DFT results

RPBE on rescaled r2SCAN geometries run on Ru (No. 194), cleavage through a sheet of interstitial H in the (0001) plane, 5.26 H per nm² or 1 per 3 primitive cells of the plane, neutral cell, cut between atomic planes 2.13 Å apart (remark: not checked against measurements) finished: change in unrelaxed cleavage energy per H atom with respect to the pristine crystal = -0.99 eV, maximum traction under rigid separation (estimated at the r2SCAN peak-traction opening) = 31.4 GPa, relative change in peak traction compared with the pure crystal, estimated at the r2SCAN peak opening = -10.2 %